First-principles data

polar orthorhombic hafnium(IV) oxide (#29), complex of a carbon atom occupying an oxygen lattice site and a carbon atom occupying an oxygen lattice site (CO–CO), charge +1, spin 1/2, on the O site with 4 Hf at a mean 2.18 Å and the O site with 4 Hf at a mean 2.18 Å, about C1 symmetry, nucleus: C with 1 C at 1.31 Å and 4 Hf at 2.23 to 2.58 Å, part of the defect and with the most spin | HSE06 (remark: the electron may be partly the host's own) | isotropic ¹³C hyperfine coupling constant: 6.41 MHz | anisotropic ¹³C HFC A_aniso (A∥ = A_iso + 2A_aniso): 28.1 MHz | site spin magnetisation (Voronoi-cell integration): 0.306 electrons | s-projected spin magnetization within the atom's PAW sphere: 0.006 electrons | integrated p spin density inside the atomic PAW sphere: 0.142 electrons
adsorbate-free Ta(110), surface Ta atom (bonded to 10 Ta, and to N of the adsorbate; 0.3 Å above the adsorbate-free surface's top heavy atom; one of 4 alike) beside the adsorbed product of the step Ti(NMe2)4 → Ti(NMe2)3* + NMe2*, coverage = 0.81/nm2 | r2SCAN on r2SCAN+rVV10 geometries (remark: the product may have lower forms) | Bader effective charge of tantalum in the ground state: 0.29 e | Q_Bader of Ta (final state, incl. core-hole charge): -0.45 e | highest minus lowest initial-state Ta 4f7/2 core-level shift (CLS) among like atoms: 0.19 eV
overall reaction WCl6 (g) → W (s) + 3 Cl2 (g) | CCSD(T) with measured sublimation enthalpies | 298 K reaction enthalpy: 5.73 eV
α-cristobalite SiO2 cut along the (101) plane and hydroxylated to 4.9 Q³ Si–OH groups per nm², etch step (*O)2SiCl2 + HCl(g) → (*O)SiCl3 + *OH (HCl breaking the Si-O back bond; once the site has reacted with 1 HCl), 1.63 nm² surface cell | HSE06-D3(BJ)//r2SCAN+rVV10 with a ωB97M-V cluster correction (remark: r2SCAN+rVV10 missed its lab check on barriers) | forward barrier from the adsorbed state: 1.92 eV | relative TS energy (separated reactants = 0): 1.49 eV | Ea (reverse): 0.76 eV
4H-carborundum, complex of an aluminum atom occupying a silicon lattice site and a carbon monovacancy (AlSi–VC), lowest-energy configuration for each charge state | HSE06 (remark: its two charges lie on unlike sites or axes; not checked against measurements) | ε(+1/0) − E_VBM at ΔV/V = -1.5% (hydrostatic): 2.005 eV | ε(+1/0) − E_VBM at ΔV/V = +1.5% (hydrostatic): 2.028 eV | Fermi level above EV at which the stable charge state changes between +1 and 0, with -2% biaxial strain in the (001) plane: 1.673 eV | Fermi level above EV at which the stable charge state changes between +1 and 0, with +2% biaxial strain in the (001) plane: 2.154 eV | CTL (+1/0) from the valence band edge at -1% strain, [100] uniaxial loading, most favourable orientation: 1.878 eV | CTL (+1/0) from the valence band edge at +1% strain, [100] uniaxial loading, most favourable orientation: 2.019 eV
the aqueous cleavage of the Si-N bond of Si(OH)3-NHSiH3 (a cluster model of silicon nitride) by OH⁻, 1 further explicit water, etchant at 1 mol/L, associative path | DLPNO-CCSD(T)/CBS//B3LYP-D4 plus ωB97M-V/SMD solvation (remark: this method missed its lab check; in ωB97M-V/SMD it lies below a neighboring minimum, so is no barrier from that side; with so few waters the separated reactants lie too high, so the etchant seems too reactive) | Gibbs energy ΔG at 25 °C of transition state 3 (silicon–nitrogen bond cleavage accompanied by hydrogen transfer) referenced to infinitely separated reactants: 22.5 kJ mol⁻¹
adsorbate-free Mo(110), surface Mo atom (bonded to 10 Mo, and to N of the adsorbate; 0.2 Å above the adsorbate-free surface's top heavy atom; one of 3 alike) beside intact adsorbed Zr(NEtMe)4, coverage = 0.65/nm2 | r2SCAN ΔSCF on r2SCAN+rVV10 geometries (remark: its lab check passed, but had no case like this) | Mo 3d5/2 core-level binding energy relative to EF (calibrated against one experimental peak): 227.78 eV | Mo 3d5/2 binding energy shift relative to the substrate peak: -0.12 eV | initial-state component of the Mo 3d5/2 binding energy shift with respect to the substrate line: 0.00 eV | relaxation contribution to the Mo 3d5/2 chemical shift with respect to the substrate peak: -0.12 eV
low-density a-InGaZnO4 (ρ = 5.53 g/cm³), O atom (bonded to 1 In, 1 Ga and 1 Zn; 2.50 Å from the defect) at an O vacancy with one H 2.7 Å away (charge -1; as H on metal; the missing O was bonded to 2 In and 1 Zn; the metals nearest to the vacant site are Zn at 1.7 Å, In at 1.7 Å, In at 2.3 Å, Zn at 3.2 Å and In at 3.3 Å) | LAK on r2SCAN geometries (remark: such values missed their lab check; a learned potential made the glass; metals trap two of the electrons, and in HSE06 such forms are almost never as stable as charge +1) | ¹⁷O C_Q: 5.22 MHz